| Compound | Symmetry | System | Theory | Remark | Result |
|---|---|---|---|---|---|
| trigonal zirconium telluride (ZrTe2) | P-3m1, #164 | 2D slab, 1 layer | DFT-PBE | - | density of states within about 0.2 eV of the Fermi energy 0.335 states/eV per atom |
| monoclinic ReMo3S3Se2Te3 | Cm, #8 | - | SevenNet-l3i5 (machine-learned potential) | doubtful: it includes the strain energy of another functional's geometry | ΔE_f -0.45 eV/atom |